Simulation summary

orthorhombic VTiB3 [Pmma] / r²SCAN / magnetic moment per atom: 0.0 Bohr magnetons per atom
GeSbH4Cl3 [P1] / HSE06+D3 / magnetic moment per atom: 0.0 Bohr magnetons per atom
cubic CuIrHf2 [Fm-3m] / r²SCAN / magnetic moment per atom: 0.0 Bohr magnetons per atom
trigonal terbium oxysulfide [P-3m1] / r2SCAN+rVV10 (remark: 4f moments left out) / magnetic moment per atom: 0.0 Bohr magnetons per atom
rhombohedral Ni5O8 [R-3m] / r²SCAN / magnetic moment per atom: 0.3 Bohr magnetons per atom
cubic CsSbXeCl6 [F-43m] / r²SCAN / magnetic moment per atom: 0.0 Bohr magnetons per atom
tetragonal SnRh2BaGe [P4/nmm] / r²SCAN / magnetic moment per atom: 0.0 Bohr magnetons per atom
orthorhombic Sb2SeS2 [Pnma] / r2SCAN+rVV10 / magnetic moment per atom: 0.0 Bohr magnetons per atom
K2CrBr4 [C2/m] / r2SCAN+rVV10 / magnetic moment per atom: 0.0 Bohr magnetons per atom
trigonal Cu3CsS2 [P-3m1] / r²SCAN / magnetic moment per atom: 0.0 Bohr magnetons per atom
orthorhombic CuHfGe [Pnma] / r²SCAN / magnetic moment per atom: 0.0 Bohr magnetons per atom
cubic MoNaRb2F6 [Fm-3m] / r²SCAN / magnetic moment per atom: 0.0 Bohr magnetons per atom
tetragonal Ti2Sb [I4/mmm] / GGA-PBE / magnetic moment per atom: 0.0 Bohr magnetons per atom
cubic perovskite SnTiO3 / GGA-PBE / magnetic moment per atom: 0.0 Bohr magnetons per atom
tetragonal CuCO2F [I-42m] / r2SCAN+D4 / magnetic moment per atom: 0.0 Bohr magnetons per atom
RuOsP8 [P21] / r²SCAN / magnetic moment per atom: 0.0 Bohr magnetons per atom
orthorhombic NiRbO2 [Pmmn] / r2SCAN+rVV10 (remark: the magnetic order is undecided) / magnetic moment per atom: 0.0 Bohr magnetons per atom
trigonal MoCrNa2S4 [P3m1] / r2SCANh / magnetic moment per atom: 0.0 Bohr magnetons per atom
trigonal Ag2YbEuSb2 [P3m1] / r²SCAN / magnetic moment per atom: 1.2 Bohr magnetons per atom
monoclinic VAlSi2O8 [C2] / r2SCAN+U / magnetic moment per atom: 0.0 Bohr magnetons per atom
SrOsSiO5 [C2/c] / r²SCAN / magnetic moment per atom: 0.0 Bohr magnetons per atom
rhombohedral NaSbTe2 [R-3m] / r2SCAN+rVV10 / magnetic moment per atom: 0.0 Bohr magnetons per atom
tetragonal MnCoF6 [P4/mmm] / r2SCAN+U / magnetic moment per atom: 0.9 Bohr magnetons per atom
cubic GaLiRb2F6 [Fm-3m] / r²SCAN / magnetic moment per atom: 0.0 Bohr magnetons per atom